First-principles data

Task: estimate the r²SCAN+rVV10 result for an O atom (in C3H7O2V; bonded to V) of the adsorbed product of the step O-H* + O-VO(OiPr)2* → (O)2VO(OiPr)* + iPrOH (earlier: VO(OiPr)3 binds at O-H and loses OiPr as iPrOH) on OH-terminated amorphous SiO2 (4.1 OH nm⁻²) (at a coverage of 0.69/nm²) (remark: one small patch, and a learned potential made the glass; the surface is metastable, as it has a lower form; the product may have lower forms).
Answer: O-V bond distance 1.57 Å and height z (z = 0 at the top heavy atom of the adsorbate-free surface) 1.9 Å